Simulation summary

PET-OMat-S (machine-learned potential) predicts that a (110) slab of monoclinic scandium chromium fluoride Sc2CrF8 in C2/m (thickness t = 5.1 Å) has a surface energy of 0.44 J/m2.
r²SCAN predicts that a (110) slab of tetragonal B2PAs in I-42d (thickness t = 11.5 Å) has a surface energy of 1.83 J/m2.